- gaseous Ni(MeCp)⁻, triplet, anion of: (methylcyclopentadienyl)nickel: PBE0-D3(BJ)//ωB97X-D3(BJ) (remark: the singlet is spin-contaminated, so the true gap is probably about twice this; a ground state's spin is unsure) electronic energy of the singlet state with respect to the triplet state 0.12 eV